First-principles data

Within HSEsol, Zn substituting for Mn in Mn4YLaSi4 (P4/mmm) (1 out of 12) is found to have a density of states within about 0.4 eV of the Fermi energy of 0.286 states/eV per atom, a spin polarisation near the Fermi level of -35.52 %, a net magnetic moment of the simulation cell (spin only) of 43.44 μB and a largest single-site spin moment (m_max) of 4.073 μB.
Within HISS, Zr substituting for Y in Au3Pt2Y3 (P31m) (1 out of 9) is found to have a density of states within about 0.4 eV of the Fermi energy of 0.449 states/eV per atom.